DFT results

| formula | space group | case | functional | remark | result |
|---|---|---|---|---|---|
| CaMg$_{2}$P$_{2}$O$_{8}$ | R$\bar{3}$ | - | MGGAC | doubtful | m$_{h}$* (harmonic average over directions) 3.515 m_0 |
| Si2GeSn | P3m1 | - | DFT-r2SCAN | - | density of states N(E) averaged over approximately E$_{F}$ ± 0.2 eV 0.076 states/eV per atom |
| CsLaLuF7 | Amm2 | - | SOGGA | - | electron effective mass 0.63 m_0 |
| Hf5Ni | P4/mmm | - | DFT-PBEsol | - | bulk modulus B$_{0}$ 122 GPa |
| HfTaB2 | Amm2 | - | PET-OMAD-S (machine-learned potential) | - | E$_{form}$ -0.84 eV per atom |
| Lu$_{4}$HfZrN$_{6}$ | C2/m | - | DFT-HSE06 | - | atomic volume 12.7 Å3/atom |
| InGaS2Se | Cm | +0.75% biaxial strain in the (001) plane | DFT-HSE06 | - | theoretical bandgap 1.35 eV |
| LaTi$_{2}$Zn | P4/mmm | cell parameters taken from LaSc$_{2}$Zn | r2SCAN+D3(BJ)-ATM | - | theoretical bandgap 0.00 eV |
| K$_{2}$CuAs | Cmcm | - | DFT-r2SCAN | - | E$_{form}$ -0.46 eV per atom |
| ScCuTe$_{2}$ | P$\bar{4}$2$_{1}$m | - | GAM | - | atomic volume 27.1 Å3/atom |
| YRuPO | P4/nmm | - | SevenNet-l3i5 (machine-learned potential) | - | elastic constant C$_{44}$ 20.84 GPa; Voigt-Reuss-Hill Poisson ratio ν$_{VRH}$ 0.344; longitudinal sound velocity v$_{l}$ (polycrystalline) 5.422 km s⁻¹; speed of sound (shear waves, polycrystal) 2.647 km s⁻¹; Debye temperature from elastic constants 350.9 K |
| ZrRu$_{2}$In | Fm$\bar{3}$m | - | DFT (LDA) | - | bulk modulus B$_{0}$ 211 GPa |